Calculated properties

Crystal, Symmetry, System, Theory, Remark, Result
wet-etch step in which HF in water breaks the Si-O bond of the SiO2 cluster model Si(OH)3-OSi(OH)3, -, "A-type (associative) path, +1 explicit H2O, 1 M etchant", DLPNO-CCSD(T)/CBS//B3LYP-D4 plus ωB97M-V/SMD solvation, this method missed its lab check, Gibbs free energy of the third intermediate (adduct) relative to the separated reactants at 25 °C 39.2 kJ/mol; Gibbs free energy of the product complex relative to the separated reactants at 25 °C 7.6 kJ/mol
monoclinic zirconium(IV) oxide, -, "Si-for-Zr substitution adjacent to a Cl-for-O substitution, charge 0, spin 1/2, on the O site with 3 Zr at a mean 2.09 Å, about C1 symmetry, nucleus: O with 4 Zr at 2.14 to 2.30 Å, 3.83 Å from the atom with the most spin", DD-PBE0 on HSE06 geometries, this charge is never the stable one, isotropic ¹⁷O HFCC -0.77 MHz; A_dip(¹⁷O) (A∥ = A_iso + 2A_dip) -3.12 MHz; ¹⁷O quadrupolar coupling constant C_Q -0.63 MHz; integrated spin magnetization in the atom's Voronoi volume 0.031 electrons
H interstitial at Si3N4/polar Al0.25Ga0.75N interfaces, -, "0.1 Å into the amorphous Si3N4 from interface 2, the N face, (000-1), of Al0.25Ga0.75N against Si3N4, bonded to 1 N at charge +1, bonded to 1 Si at charge -1, Fermi level at the VBM of Al0.25Ga0.75N, against H2 molecules", HISS, one site in one model; includes a wider rearrangement of the stack; its depth differs with its charge; not checked against measurements, defect formation energy in charge state -1 3.79 eV
Ru, "P6₃/mmc, no. 194", "Si-Cl complex (substitutional Si and off-center substitutional Cl on two Ru sites), 96-site supercell, pair separation 3.16 Å, lattice-site separation 2.65 Å, no common host neighbors, Cl coordinated by 3 Ru", r²SCAN, -, change in relaxation volume upon pair formation 0.0 Å³; max. displacement of a matrix atom 0.09 Å; Bader charge on Si 0.29 e; nearest Si–Ru separation 2.60 Å; offset Δr(Si) from the lattice site 0.07 Å; Bader charge on Cl -0.48 e
TiC (titanium(IV) carbide), Fm-3m, "nitrogen trapped by the titanium vacancy, N adjacent to 5 Ti, with C of the host shifted off the regular lattice sites", r²SCAN, -, energy quantum of the softest of the three localised nitrogen vibrations with the host held fixed 63 meV; second-lowest of the three local vibrational mode energies of N (host atoms fixed) 63 meV; highest N vibrational frequency ħω in the rigid-lattice approximation 69 meV
InP (indium monophosphide), F-43m, "ordered alloy with tellurium at a site fraction x = 1/8 on the phosphorus sublattice, F-43m In8P7Te cell, zero net charge, [111] tensile loading, transverse and shear stresses relaxed", RPBE, -, true tensile stress σ at ε = 1% 0.53 GPa; true tensile stress σ at ε = 2.5% 1.48 GPa; true tensile stress σ at ε = 5% 3.06 GPa; true tensile stress σ at ε = 7.5% 4.61 GPa; true tensile stress σ at ε = 10% 5.92 GPa; true tensile stress σ at ε = 12.5% 6.89 GPa
amorphous InGaZnO4 with 6.9 OH per nm², -, "C atom (bonded to 2 H, C and Zn; one of 2 alike) of intact adsorbed ZnEt2, coverage 0.43 per nm²", r2SCAN on r2SCAN+rVV10 geometries, "one small patch, and a learned potential made the glass; the surface is metastable, as it has a lower form", "atoms-in-molecules (AIM) charge on C in the ground state -0.32 e; Bader charge on C in the core-hole state, including the charge of the hole -1.11 e; extra electrons in the adsorbate's Bader volumes with the core hole relative to the ground state (overestimate of charge transfer) 0.12; full span of initial-state C 1s XPS shifts within the set of like atoms (highest − lowest) 0.09 eV"
Sn4 cluster on Ag(111), -, no reaction with the surface, r2SCAN+rVV10, this method missed its lab check, energy of the heaped or upright form relative to the flat-lying form 0.67 eV
Co on the Al site at the coincidence interface between NiAl(110) and Si-terminated 3C-SiC(111), -, "solute coverage 1 atom per 1.16 nm², 10:14 coincidence cell, 10.9° rotation, SiC strained 1.4% and -0.6%", PBEsol, "not checked against measurements; an idealized interface, with no sites tried inside the SiC", "E_seg,min (from a substitutional site in bulk NiAl, negative if bound) -0.33 eV"
WC (tungsten monocarbide), P-6m2, "WC prototype, tensile loading in the [2-1-10] direction at a fixed negative pressure of magnitude 2 GPa, other stresses relaxed, stress and strain referenced to the hydrostatic state", PBEsol, -, true tensile stress σ at ε = 1% 6.02 GPa; true tensile stress σ at ε = 2.5% 14.4 GPa; true tensile stress σ at ε = 5% 26.4 GPa; true tensile stress σ at ε = 7.5% 36.7 GPa; true tensile stress σ at ε = 10% 45.4 GPa; true tensile stress σ at ε = 12.5% 52.1 GPa
decomposition of *HCOOH to *HCO and *OH on CH2CHCH2-modified Ir(211) (CH2CHCH2 coverage 1.8 nm⁻²), -, simulation cell of 1.09 nm² in the surface plane, optB88-vdW//rev-vdW-DF2, the same calculation in rev-vdW-DF2 missed its lab check on clean surfaces' barriers; any barrier to entering the layer is left out, "apparent activation barrier, referenced to the gas-phase reactant -0.64 eV"
Cu, Fm-3m, "Zr-F pair (Zr on Cu's site and F on Cu's site), 108-site supercell, 4.24 Å apart, on lattice sites 3.57 Å apart, sharing no host neighbours", PBEsol on rescaled r2SCAN geometries, "the same calculation in r2SCAN missed its lab check on indium's pairs in Cu and Ag; the interaction reaches far, so further shells and periodic images may matter", binding energy of the complex (positive if association is favoured) -0.110 eV
gaseous SnCl(NH2), -, name: amidochlorotin, binary-encounter-Bethe (BEB) theory on G0W0 levels//ωB97X-D3(BJ), not checked against measurements, electron-impact TICS at 70 eV 10.8 Å²; electron-impact TICS at 100 eV 10.1 Å²; electron-impact TICS at 200 eV 7.64 Å²; electron-impact TICS at 500 eV 4.31 Å²; electron-impact TICS at 1000 eV 2.57 Å²
a free-standing (0001) film of 4 cation layers cut from hexagonal (P-3m1) La2O3, -, "indexed on a 3.9 × 3.9 × 6.1 Å cell, 2×2 cell, with 3 HCl taken up on each face per 53 Å² cell", one-shot HSE06 on r2SCAN+rVV10 orbitals and geometries, "not checked against measurements; the film left that phase as it relaxed, and what it became depends on the search; the phase may yet survive in DFT; sensitive to the arrangement of H; the k-mesh can miss a band edge", ionization energy of the surface with the higher vacuum level 7.51 eV; IP (surface with the lower vacuum level) 7.42 eV; electron affinity referenced to the higher of the slab's two vacuum levels 2.49 eV; E_EA on the low-vacuum-level side of the slab 2.39 eV; calculated bandgap energy (counting any surface states) 5.02 eV
amorphous In-Ga-Zn-O (In:Ga:Zn = 5:1:3), -, "Ga atom (bonded to 4 O; 3.33 Å from the defect) at interstitial H (charge -1; as H on metal; nearest metals Zn at 1.7 Å, In at 1.9 Å, Zn at 2.6 Å, In at 3.2 Å and In at 3.3 Å)", r²SCAN, "such values missed their lab check; a learned potential made the glass; usually not the lowest form at this charge; includes a lasting rearrangement of the glass; the sign means little, as η is near 1", ⁷¹Ga quadrupole coupling C_Q (eQV_zz/h) 9.6 MHz; electric field gradient asymmetry parameter 0.94
"missing oxygen atom in amorphous In-Ga-Mg oxide with In, Ga and Mg in the atomic ratio 1:1:1", -, -, HISS, a learned potential made the glass; not checked against measurements; at some sites another trap is over 1 eV lower, "σ of ε(+2/0) over sites 0.36 eV; σ[ε(+2/0)] over sites, any downhill hops included for each charge state 0.27 eV; standard deviation over sites of the +2/0 transition level, both charges at one site 0.41 eV"
"bare Ge(100), with buckled dimers (p(2×2))", -, "C atom (bonded to H, N and C; C-N 1.34 Å, C-C 1.41 Å) of intact adsorbed pyrrole, coverage 0.78 per nm²", PBEsol ΔSCF on r2SCAN+rVV10 geometries, "not checked against measurements; less sure, as electrons probably drifted into a level that the hole pulls down", "core-level C 1s binding-energy shift (relative to C bonded to H, N and C in gaseous pyrrole) -0.53 eV"
β-gallium sesquioxide, C2/m, "O vacancy adjacent to a Li-for-Ga substitution, charge -1, spin 1/2, on the O site with 3 Ga at a mean 1.91 Å and the Ga site with 6 O at a mean 2.00 Å, about C1 symmetry, nucleus: O with 4 Ga at 1.90 to 2.06 Å, 1.9 Å from the atom with the most spin", HSE06, this charge is never the stable one, p-orbital spin population in the atom's PAW sphere 0.038 electrons
a free-standing (111) film of 6 cation layers cut from monoclinic (P21/c) HfO2, -, "bare, doped with 1 La for Hf and 1 interstitial H per 49 Å² cell, dopants in the outermost cation layer", r2SCAN+rVV10, not checked against measurements, "solution energy relative to hexagonal La2O3, H2O and monoclinic HfO2 -2.005 eV per La; ΔE_vac(doped) − ΔE_vac(undoped) with ΔE_vac taken as dopant-side face minus far face -0.99 eV"
amorphous In-Ga-Zn-O (In:Ga:Zn = 2:3:1), -, nearest metal to an H on metal at an O vacancy holding two H (charge +2), r2SCAN ΔSCF, not checked against measurements; a learned potential made the glass; some sites include a lasting rearrangement of the glass, Ga 2p ΔBE spread (1σ over the 8 selected sites that are Ga) 0.26 eV
the gas-phase dissociation Hf(NiPr2)(OMe)3 → Hf(NiPr2)(OMe)2 + OCH3, -, -, B2GP-PLYP-D3(BJ)//ωB97X-D3(BJ), not checked against measurements, "bond strength (BDE, 0 K) 5.23 eV"
Si0.5Ge0.5(100)-2×1 with 1 ML of H (one on every dimer atom), -, "F atom (bonded to Si of the surface) of reacted SF4 (split into F3S (on Ge) and F (on Si)), coverage = 0.82/nm2", HSE06 ΔSCF on r2SCAN+rVV10 geometries, "its lab check passed, but had no case like this; one random arrangement of the alloy; other products may be lower", "F 1s core-level binding energy (CLBE, from the surface's pre-adsorption vacuum level, aligned to one measured peak) 690.14 eV"
combined attack of HF and H3O⁺ on a Ga(OH)F(H2O)-NHGa(OH)2(H2O) cluster representing GaN with Ga–N bond rupture in aqueous medium, -, "extra explicit H2O: 3, etchant: 1 mol/L, preassociated, pathway: metal binds incoming ligand first", PBE0-D3(BJ)/SMD//B3LYP-D4, "this method missed its lab check; in ωB97M-V/SMD it lies below a neighboring minimum, so is no barrier from that side; includes the metal's uptake of water; the metal may hold too few waters; forms with a further bridge, which can be much lower, were left out", free energy of the Ga–F bond-forming transition state TS1 relative to the isolated reactants at 25 °C -25.2 kJ/mol
"Si(100)-(2×1), with one H on each dimer atom", -, "band of the Si-H stretch of SiH bonded to three Si (6 modes per cell) at the reacting site before the step Si-H* + Ru(EtCp)(dmpd) → Si-Ru(EtCp)* + Hdmpd (dmpd = 2,4-dimethylpentadienyl), 1.2 nm² cell", rev-vdW-DF2, -, mean bond length ⟨r⟩ of the stretching bonds 1.505 Å
the aqueous equilibrium [AsO2(C2H3O2)(OH)]⁻ ⇌ [AsO3(C2H3O2)]²⁻ + H⁺, -, "ligand, in any protonation state: acetate", PBE0-D3(BJ)/SMD//B3LYP-D4 with no outer waters and a literature proton hydration energy, the same calculation in ωB97M-V/SMD missed its lab check; the method's mean absolute error on like measurements is 4.1 log units, −log₁₀ K_a (T = 25 °C) 13.6
the (30-31)[1-210] symmetric tilt grain boundary in hcp Ti, -, -, r²SCAN, not checked against measurements, work of separation of the perfect crystal along the grain boundary planes 4.23 J/m2
HfB2, P6/mmm, "dissolved Ni, rich limits set by the pure elements or spontaneous vacancies, ignoring other compounds", RPBE on r2SCAN geometries, not checked against measurements; may not be converged with the cell's size; this route is in doubt, "activation energy for interstitial diffusion at equilibrium under Hf-rich conditions, referenced to the most stable site 7.66 eV; activation energy for interstitial diffusion at equilibrium under B-rich conditions, referenced to the most stable site 6.90 eV"
amorphous In-Zn oxide (In:Zn = 1:2), -, "O atom (neighbours Zn at 1.97 Å (which has 4 O), Zn at 2.06 Å (5 O), In at 2.17 Å (6 O), Zn at 2.41 Å (4 O); 2.59 Å from the defect) at an O vacancy with one H 2.6 Å away (charge -1; as H on metal; the missing O was bonded to 2 In and 1 Zn; the metals nearest to the vacant site are Zn at 1.7 Å, In at 1.7 Å, In at 1.9 Å, In at 3.2 Å and Zn at 3.7 Å)", r²SCAN, "such values missed their lab check; a learned potential made the glass; metals trap two of the electrons, and in HSE06 such forms are almost never as stable as charge +1", ¹⁷O NMR quadrupolar coupling parameter C_Q -3.16 MHz; electric field gradient asymmetry parameter 0.81
NH-terminated TiN(111) (1 ML of NH on the sites of the next N layer), -, "Ga atom (in C2H6Ga; bonded to 2 C, and to 2 N of the surface) of the adsorbed product of the step N-H* + GaMe3 → N-GaMe2* + CH4, coverage = 1.08/nm2", PBEsol ΔSCF on r2SCAN+rVV10 geometries, not checked against measurements; an idealized termination; the product may have lower forms; the hole is probably overscreened in this small cell, work-function-corrected Ga 2p3/2 core-level shift relative to Ga bonded to 3 C in gaseous GaMe3 (adsorbate-free surface Φ added) -3.61 eV
clean MgO(100) surface, -, "ordered monolayer of the sulfonic acid C12H26O3S (R-SO3H → RSO3* + H*, R = dodecyl, H* on a surface anion), 4.55 molecules/nm², 2 per cell", optB88-vdW on rev-vdW-DF2 geometries, not checked against measurements, reaction energy per molecule relative to the uncoated surface and gas-phase molecules (negative = favorable) -3.49 eV
Mn diffusion along the Σ3(111)[1-10] symmetric tilt GB in bcc Mo, -, -, RPBE, the same calculation in r2SCAN missed its lab check, "activation enthalpy of diffusion in the [1-10] direction, including any defect formation enthalpy 2.10 eV; activation enthalpy of diffusion in the [11-2] direction, including any defect formation enthalpy 2.10 eV; change in diffusion activation energy from bulk to boundary (direction of lowest activation energy) -1.73 eV; effective boundary activation energy with segregation, Q_gb + E_seg, minus the bulk activation energy (lowest-Q direction) -2.56 eV"
HfZrO4 (hafnium zirconate), Pc, "Y-for-Zr substitution adjacent to a C-for-O substitution, polar orthorhombic phase, Hf and Zr in alternate (001) planes, charge +2, spin 1/2, on the O site with 2 Hf and 2 Zr at a mean 2.19 Å, about C1 symmetry, nucleus: O with 1 Zr at 2.09 Å, 2 Hf at 2.11 to 2.29 Å and 1 Y at 2.35 Å, 2.77 Å from the atom with the most spin", PBEsol on HSE06 geometries, -, isotropic ¹⁷O HFCC -11.6 MHz; A_dip(¹⁷O) (A∥ = A_iso + 2A_dip) -5.32 MHz; ¹⁷O quadrupolar coupling constant C_Q -1.26 MHz; integrated spin magnetization in the atom's Voronoi volume 0.038 electrons